Computed values

hybrid DFT (HSE06) gives a neutral La vacancy (6-fold site) in La5GaAl2 in I4/mcm (32-atom cell) a DOS within ~0.4 eV of EF of 0.760 states/eV per atom.
DFT (r2SCAN) gives a Hf_Pu center in cubic PuRu3C (plutonium ruthenium carbide) in Pm-3m (25% Hf-doped) (remark: doubtful: the run may have ended in a false, metastable or unconverged electronic or spin state) a DOS within ~0.4 eV of EF of 0.765 states/eV per atom, a spin polarization around the Fermi energy of 54.10 %, a total magnetic moment per cell of 12.2 μB and a maximum site-projected spin moment of 4.554 μB.